DFT results

r²SCAN gives BiTi3 in Cmcm, #63 a calculated band gap of 0.00 eV. Experiment gives BiTi3 (phase not stated) a band gap of 0 eV (a metal, no gap).